HISS predicts that a Si dangling bond (backed by three Si, a centre of the Pb family) with added O near the interface of SiO2 on Si(001) (model 3) (0.9 Å into the Si from interface 1) (remark: one site in one model; one charge is only metastable; a lower structure may be missing; the passivant also bonds to other atoms; includes a wider rearrangement of the stack; its rebonding leaves an atom further out short of a bond; the same calculation in HSE06 missed its lab check) has an Et − Ev (0/-1), Si of 1.51 eV.
HISS gives interstitial H near the interface of HfSiO4 on Si(001) (7.9 Å into the Si from interface 2, the lower (001) face of Si against HfSiO4, bonded to 2 Si at charge +1, bonded to 1 Si at charge -1) (remark: one site in one model; the same calculation in HSE06 missed its lab check) an Et − Ev (+1/-1), Si of 1.07 eV.